DFT results

Formula	Symmetry	Theory	Result	measured
TiTe2	R-3m	r2SCAN+D4	crystal density 5.85 g/cc; density of states at the Fermi level 0.401 per eV per atom	TiTe2 (hexagonal, P-3m1): density = 6.34 g/cm³
Al3 Mo1	C2/m	DFT (PBE)	crystal density 4.81 g/cc; energy above the lowest-energy combination of other phases -6 meV per atom; E_coh 4.46 eV per atom; density of states at the Fermi level 0.03 per eV per atom	-
Rb2ZnSiO4	Pc	DFT (PBE)	crystal density 4.20 g/cc; energy above the lowest-energy combination of other phases -1 meV per atom; E_coh 4.53 eV per atom	-
FeCoSi	P3m1	r2SCAN+rVV10	crystal density 7.45 g/cc; energy above the lowest-energy combination of other phases 24 meV per atom; E_coh 5.29 eV per atom; density of states at the Fermi level 0.23 per eV per atom	-
RbCr2NTe2	Pmm2	r2SCAN+rVV10	crystal density 5.56 g/cc; energy above the lowest-energy combination of other phases 184 meV per atom; E_coh 3.68 eV per atom	-
Cd1 F6 Te1	R-3	DFT (r2SCAN)	crystal density 4.50 g/cc; energy above the lowest-energy combination of other phases 107 meV per atom; E_coh 3.30 eV per atom	-
F6 H2 Na1 O6 P3	Pbcn	r2SCAN+rVV10	crystal density 2.27 g/cc; E_coh 4.55 eV per atom	-
Hf2Pd	I4/mmm	DFT (r2SCAN)	crystal density 13.31 g/cc; energy above the lowest-energy combination of other phases -59 meV per atom; E_coh 6.12 eV per atom; density of states at the Fermi level 0.58 per eV per atom	-
CaTiS2	R-3m	DFT (r2SCAN)	crystal density 3.27 g/cc; energy above the lowest-energy combination of other phases 151 meV per atom; E_coh 5.07 eV per atom	-
Cu2 Se4 Sn1 Tl2	P4_2/mcm	r2SCAN+rVV10	crystal density 7.25 g/cc; E_coh 3.32 eV per atom; density of states at the Fermi level 0.027 per eV per atom	-
Li2 S1 Se3 Ta2	P3m1	DFT (r2SCAN)	crystal density 7.69 g/cc; energy above the lowest-energy combination of other phases 8 meV per atom; E_coh 4.92 eV per atom	-
B4 Mo2 Ta1 V1	Amm2	DFT (r2SCAN)	crystal density 9.48 g/cc; energy above the lowest-energy combination of other phases 12 meV per atom; E_coh 6.79 eV per atom; density of states at the Fermi level 0.44 per eV per atom	-
neptunium dodecaboride	Fm-3m	DFT (r2SCAN)	crystal density 5.81 g/cc; energy above the lowest-energy combination of other phases -11 meV per atom; E_coh 6.31 eV per atom; density of states at the Fermi level 0.28 per eV per atom	-
alpha-SrCN2	Pnma	r2SCAN+rVV10	crystal density 3.23 g/cc; energy above the lowest-energy combination of other phases -395 meV per atom; E_coh 5.83 eV per atom	-
Fe4 Mn1 Si3	Cmcm	DFT (r2SCAN)	crystal density 6.45 g/cc; energy above the lowest-energy combination of other phases -9 meV per atom; E_coh 4.78 eV per atom; density of states at the Fermi level 0.37 per eV per atom	-
Co8 Nb1 S8	Fm-3m	DFT (PBEsol)	crystal density 5.64 g/cc; density of states at the Fermi level 1.06 per eV per atom	-
Ni1 Pb1 Zr1	F-43m	DFT (PBE)	crystal density 9.76 g/cc; energy above the lowest-energy combination of other phases -46 meV per atom; E_coh 5.03 eV per atom	-
Cr1 P1 Se3	C2/m	DFT (r2SCAN)	crystal density 4.42 g/cc; energy above the lowest-energy combination of other phases 69 meV per atom; E_coh 3.30 eV per atom; density of states at the Fermi level 0.21 per eV per atom	-
Co1 Cs3 I5	Fm-3m	DFT (PBE)	crystal density 3.37 g/cc; energy above the lowest-energy combination of other phases 38 meV per atom; E_coh 2.59 eV per atom	-
As3 La1 Mn3 Na3 O15	P6_3/m	r2SCAN+U	crystal density 4.22 g/cc; energy above the lowest-energy combination of other phases -19 meV per atom	-
Co1 Fe1 P2	Pmc2_1	DFT (r2SCAN)	crystal density 6.57 g/cc; energy above the lowest-energy combination of other phases 5 meV per atom; E_coh 4.52 eV per atom; density of states at the Fermi level 0.26 per eV per atom	-
Ba1 Se5 Th2	Pmc2_1	r2SCAN+rVV10	crystal density 7.20 g/cc; E_coh 5.67 eV per atom	-
As3 Ba1	C2/m	DFT (r2SCAN)	crystal density 5.36 g/cc; energy above the lowest-energy combination of other phases -18 meV per atom; E_coh 3.44 eV per atom; density of states at the Fermi level 0.04 per eV per atom	-
H3 Mo1 Ru2	P3m1	DFT (r2SCAN)	crystal density 10.28 g/cc; E_coh 4.15 eV per atom; density of states at the Fermi level 0.48 per eV per atom	-